Simulation summary

Compound  Symmetry  System  Method  Interatomic distance of the most elongated Si-C neighbor pair at 27.5% strain in tension [Å]  Interatomic distance of the most elongated Si-C neighbor pair at 30% strain in tension [Å]  Interatomic distance of the most elongated Si-C neighbor pair at 32.5% strain in tension [Å]  Interatomic distance of the most elongated Si-C neighbor pair at 35% strain in tension [Å]  Interatomic distance of the most elongated Si-C neighbor pair at 37.5% strain in tension [Å]  Interatomic distance of the most elongated Si-C neighbor pair at 40% strain in tension [Å]
SiC (silicon carbide)  F-43m, no. 216  constant hydrostatic P = 4 GPa, tension ∥ [100], other σ<sub>ij</sub> relaxed, σ and ε referenced to the state under P alone  DFT (r2SCAN)  2.035  2.056  2.077  2.095  2.112  2.127